monoclinic Ca3Mg3N4 (calcium magnesium nitride) (C2, #5) by MACE-MPA-0+D3(BJ) (machine-learned potential) → formation energy from the elements -0.9 eV atom⁻¹
Zr3Co6Al2In (Immm) by PET-OMat-S (machine-learned potential) → formation energy from the elements -0.4 eV atom⁻¹
LiOsF6 (R-3) by LDA (remark: doubtful: it relaxed to a cell whose proportions differ from the given one's by over 8%) → formation energy from the elements -2.3 eV atom⁻¹
BeZnSe2 (Pmn21) by LDA (remark: doubtful: it includes the strain energy of another functional's geometry) → formation energy from the elements -0.7 eV atom⁻¹
tetragonal ZrTiAu intermetallic (I4mm, #107) by PBEsol → formation energy from the elements -0.4 eV atom⁻¹
hexagonal CdPbSSe (P-6m2, #187) by mBEEF → formation energy from the elements -0.5 eV atom⁻¹
NaLaSeS (C2/m) by LDA → formation energy from the elements -1.8 eV atom⁻¹
orthorhombic Ga2Al2In3P7 (gallium aluminum indium phosphide) (Imm2, #44) by r2SCAN → formation energy from the elements -0.5 eV atom⁻¹
rhombohedral TlScTe2 (thallium scandium telluride) (R3m, #160) by BLYP → formation energy from the elements -1.0 eV atom⁻¹
orthorhombic Ti2HfC3 (titanium hafnium carbide) (Immm, #71) by r2SCAN → formation energy from the elements -1.0 eV atom⁻¹
tetragonal In5AlN6 (indium aluminum nitride) (P-4m2, #115) by PBEsol → formation energy from the elements -0.2 eV atom⁻¹
monoclinic Na2Tl3Br5 (sodium thallium bromide) (C2/m, #12) by WC (remark: doubtful: it includes the strain energy of another functional's geometry) → formation energy from the elements -1.2 eV atom⁻¹
trigonal In4Al2P3Sb3 (P3m1, #156) by vdW-DF2 → formation energy from the elements -0.2 eV atom⁻¹
hexagonal Ta3Ir2In3 intermetallic (P-62m, #189) by LDA → formation energy from the elements -0.2 eV atom⁻¹
monoclinic Fr2Rb2Ag4Te3Se (Cm, #8) by PET-MAD-S 1.6+D3(BJ) (machine-learned potential) → formation energy from the elements -0.7 eV atom⁻¹
tetragonal YSc3Zn4 intermetallic (P4/mmm, #123) by PBEsol → formation energy from the elements -0.4 eV atom⁻¹